NiZnGa2 [Cmcm]
functional: r²SCAN
resistivity times mean free path along worst axis: 15.6 ×10⁻¹⁶ Ω m²

LaIrPF [P4/nmm]
functional: r²SCAN
resistivity times mean free path along worst axis: 341 ×10⁻¹⁶ Ω m²

Rb4Ce3PaS8 [R-3m]
functional: r²SCAN+rVV10
resistivity times mean free path along worst axis: 114 ×10⁻¹⁶ Ω m²
spin polarisation of current: 94 %

ordered Ta₀.₇₅Nb₀.₂₅C [Cmmm]
functional: r²SCAN
resistivity times mean free path along worst axis: 8.70 ×10⁻¹⁶ Ω m²

Ag₂AuZn₅ intermetallic [I4/mmm]
functional: r²SCAN
resistivity times mean free path along worst axis: 10.0 ×10⁻¹⁶ Ω m²

SrIn₃Al intermetallic [I4mm]
functional: r²SCAN
resistivity times mean free path along worst axis: 61.0 ×10⁻¹⁶ Ω m²

CaPdGa₁₁ intermetallic [C2/m]
functional: r²SCAN
resistivity times mean free path along worst axis: 15.8 ×10⁻¹⁶ Ω m²

Ag₇Au₂In₂Sn intermetallic [Imm2]
functional: r²SCAN
resistivity times mean free path along worst axis: 22.8 ×10⁻¹⁶ Ω m²

Y₆SnAs₂S₃ [C2/m]
functional: r²SCAN
resistivity times mean free path along worst axis: 25.1 ×10⁻¹⁶ Ω m²

La₃Pd₄Zn₄ intermetallic [C2/m]
functional: r²SCAN
resistivity times mean free path along worst axis: 22.6 ×10⁻¹⁶ Ω m²

NiAgZn₂ intermetallic [P4/mmm]
functional: r²SCAN
resistivity times mean free path along worst axis: 9.70 ×10⁻¹⁶ Ω m²
spin polarisation of current: 16 %

scandium vanadium silicide Sc₂V₄Si₅ [Ibam]
functional: r²SCAN
resistivity times mean free path along worst axis: 240 ×10⁻¹⁶ Ω m²

barium rhodium antimonide Ba₄RhSb [C2/c]
functional: r²SCAN
resistivity times mean free path along worst axis: 88.7 ×10⁻¹⁶ Ω m²
spin polarisation of current: -26 %

Mg₃Ag₃Zn₂Ga intermetallic [P-62m]
functional: r²SCAN
resistivity times mean free path along worst axis: 16.0 ×10⁻¹⁶ Ω m²

YNi₂Sn₂ intermetallic [C2/m]
functional: r²SCAN
resistivity times mean free path along worst axis: 12.4 ×10⁻¹⁶ Ω m²

Ta2NiPd6 [P42/mnm]
functional: r²SCAN
resistivity times mean free path along worst axis: 19.0 ×10⁻¹⁶ Ω m²